DFT results

kilchoanite (Ca3Si2O7) | evGW0 | theoretical electronic band gap 8.13 eV
Be2 Ca1 P2 in P-3m1, no. 164 | TASK | theoretical electronic band gap 1.44 eV
B2 K1 O6 Ta1 in Pmn21, no. 31 | hybrid DFT (HSE06) | theoretical electronic band gap 5.27 eV
AgZn2InS4 in I-4 | hybrid DFT (HSE06) | theoretical electronic band gap 2.14 eV; vs measured: Ag0.5In0.5ZnS2 (alloy): optical gap = 1.95 eV (solid solution of ZnS and AgInS2)
Pb1 Sc4 Te3 in I4/mmm, no. 139 | DFT (r2SCAN) | theoretical electronic band gap 0.00 eV
Hf3 O8 Sn1 in P2, no. 3 | PBE0 | theoretical electronic band gap 6.28 eV
La2Al7 in C2/m | DFT (r2SCAN) | theoretical electronic band gap 0.00 eV
zinc-blende ZnS in F-43m, no. 216 | DD-RSH-CAM with spin-orbit coupling | theoretical electronic band gap 4.05 eV; vs measured: band gap = 3.68 eV (cubic, 298 K)